DFT results

GGA-PBEsol run on NiAg3 (P4/mmm, tetragonal) finished: lowest zone-centre optic mode frequency (negative when imaginary) = 95.11 cm⁻¹, phonon-limited basal-plane resistivity at 300 K = 4.441 μΩ·cm, phonon contribution to the c-axis resistivity at 300 K = 4.075 μΩ·cm, electron-phonon mass enhancement parameter λ = 0.131, mean free path le of conduction electrons at 300 K = 23.39 nm
r2SCAN+D3(BJ) run on SrAl (R-3m) finished: atomic volume = 36.4 Å³/atom